DFT results

- monoclinic Sn<sub>2</sub>Mn<sub>2</sub>S<sub>3</sub>Te (Pm): DFT-HSE06 E<sub>f</sub> -0.62 eV/atom
- orthorhombic Pt<sub>4</sub>AgCu<sub>5</sub> (Pmmm): BLYP (remark: doubtful: it includes the strain energy of another functional's geometry) E<sub>f</sub> -0.04 eV/atom
- orthorhombic tricopper silicide (Cmmm): r²SCAN+SOC E<sub>f</sub> 0.02 eV/atom [lab value: Cu3Si (phase not stated): formation enthalpy = -13.6 kJ/mol, or -0.0352 eV/atom]
- ZrTi2Ag3Zn3In3 (Cmm2): DFT-PBEsol E<sub>f</sub> -0.16 eV/atom